DFT results

crystal & space group & system & theory & remark & result \\
\hline
Si-O scission by HF(aq) + H3O⁺(aq) in Si(OH)3-OZr(OH)3 (Zr silicate cluster) & - & associative reaction path, 1 M etchant as a preformed complex, 3 added explicit waters & LC-ωPBE-D3(BJ)/SMD//B3LYP-D4 & this method missed its lab check; the change with temperature is unreliable; the metal has fewer neighbors than in many solids, so may react far more easily than its film; the metal may hold too few waters; forms with a further bridge, which can be much lower, were left out & log₁₀(k_TST/s⁻¹) per bond (80 °C, [preassociated etchant] = 1 M) 5.6 \\
amorphous In-Ga-Zn oxide (In:Ga:Zn = 2:1:1) & - & O atom (bonded to 3 In and 1 Zn; 3.45 Å from the defect) at an O vacancy (charge +2; the missing O was bonded to 2 In, 1 Ga and 1 Zn; nearest metals Zn at 2.2 Å, Ga at 2.4 Å, In at 2.4 Å, In at 2.6 Å and Zn at 3.5 Å) & LAK on r²SCAN geometries & such values missed their lab check; a learned potential made the glass & ¹⁷O quadrupolar coupling constant C_Q 2.07 MHz \\
interstitial O in amorphous In-Ga oxide (In:Ga = 2:1) & - & at a site where it rests at charge 0 as a peroxide ion, with O bonded to In at 2.26 Å, In at 2.35 Å, and O bonded to Ga at 1.93 Å, In at 2.21 Å, In at 2.40 Å, Fermi level at the conduction band minimum, against ½O2 & DD-PBE0 & a learned potential made the glass; not checked against measurements, and a related check on crystals missed; one site in one model & formation energy in charge state 0 1.24 eV \\
short-circuited SrRuO3/PbTiO3/SrRuO3 (001) capacitor with a tetragonal P4mm film and SrO-terminated electrodes & - & 17 cation planes thick, ending in TiO2, cubic perovskite SrRuO3 strained to fit the film, abrupt single-domain model, with Zr in place of all the outermost cations at its top interface & LDA on r²SCAN+rVV10 geometries & not checked against measurements; sensitive to spin; a band edge is near the Fermi level in r2SCAN+rVV10, so carriers may spill into the film; carriers spilled into the film in r2SCAN+rVV10, so barriers and fields reflect a pinned band edge, not the interface; such voltages were far off in lab checks, mostly with the wrong sign & internal bias voltage at zero displacement field (top minus bottom electron barrier height) -0.24 V \\
amorphous InGaZnO4 of low density (5.53 g/cm³) & - & O atom (bonded to 2 In and 2 Zn; 3.18 Å from the defect) at interstitial H (charge +1; as a hydroxyl; nearest metals In at 2.6 Å, Zn at 2.7 Å, In at 2.8 Å, Ga at 3.0 Å and In at 3.1 Å) & HSE06 on r²SCAN geometries & such values missed their lab check; a learned potential made the glass & ¹⁷O quadrupolar coupling constant C_Q 1.42 MHz \\
the gas-phase dissociative electron attachment e⁻ + VOBr3 → VOBr2 + Br⁻ & - & - & PBE0-D3(BJ)//ωB97X-D3(BJ) & not checked against measurements & thermochemical threshold at 0 K -0.65 eV \\
surface-hydroxylated α-Al2O3(0001) with bridge-bonded OH at an areal density of 15.3 nm⁻² & - & loss peak (mostly the O-H stretch of OH bonded to two Al) in the infrared difference spectrum (after less before, reacting groups only, field normal to the surface, 20 cm-1 line width) of the step O-H* + Hf(MeCp)2Me(OMe) → O-Hf(MeCp)2(OMe)* + CH4, cell area 1.4 nm² & r²SCAN+rVV10 & such values missed their lab check in r2SCAN+rVV10; the product may have lower forms & wave number (harmonic) 3865 1/cm \\
elemental silicon & - & substitutional Bi paired with substitutional N, charge 0, atom: Bi with 3 Si at 2.63 Å and 1 N at 2.97 Å, part of the defect & PBEsol ΔSCF on r²SCAN geometries & such values missed their lab check, which had only other elements; one k-point can split like atoms by about 0.3 eV; the frozen core may make Bi's shifts too large & Bi 4f XPS chemical shift vs. Bi on the Si site (q = +1) -0.91 eV \\
amorphous phase of SiO2 & - & reaction Si-O + CH3OH → Si-OCH3 + H-O of one molecule with one Si-O bond, a single typical 1.62 Å bond between the attacked Si (bound to 4 O) and the leaving O (bound to 2 Si, bond angle 142°) & PBE0-D3(BJ) on r²SCAN+rVV10 geometries & a learned potential made the glass & computed supercell bandgap at the Γ point prior to insertion of the molecule 8.30 eV; computed E_g (supercell, Γ, pre-reaction complex) 6.88 eV; computed gamma-point energy gap of the simulation cell at the TS geometry 8.01 eV; computed Γ-point electronic gap of the cell in the reaction's final state 7.68 eV \\
Rh5Si3 & Pbam & - & optB88-vdW//rev-vdW-DF2 & - & Δ_fH at T = 298 K within the harmonic approximation -0.659 eV atom⁻¹ \\
antipolar orthorhombic (Pbca) HfO2 with Gd on 6.25% of the cation sites, Si on 3.12% of the cation sites and compensating vacancies on 1.56% of the O sites & - & stress-free, one quasi-random Hf29Gd2SiO63 cell & r²SCAN+rVV10 & - & effective coordination number of Gd 6.8; mean bond length at Gd sites 2.298 angstrom; effective coordination number of Hf 6.7; mean bond length at Hf sites 2.128 angstrom; effective coordination number of Si 4.0; mean bond length at Si sites 1.687 angstrom \\
bare Ru(0001) & - & ordered monolayer of the carboxylic acid C9H18O2 (R-COOH → RCOO* + ½ H2, R = octyl), 4.54 molecules per nm², 2 per cell & rev-vdW-DF2 & this kind of calculation missed its lab check; such changes were mostly too negative & WF shift vs. uncoated substrate -1.52 eV \\